DFT results

crystal	space group	case	method	calculated smallest direct gap [eV]
Li$_2$PbGeS$_4$(100) surface	No. 121	6.5-Å-thick slab	r2SCAN	2.317
Cd$_2$ZnS$_2$Se(100) surface	No. 119	6.1-Å-thick slab	HSE06@PBE	2.457